Calculated properties

With PET-MAD-S 1.6 (machine-learned potential), we obtain for La2TiZnAs2O2 (P-4m2) (under uniaxial strain of -0.75% in the [100] direction) a cell volume per atom of 19.1 Å³/atom.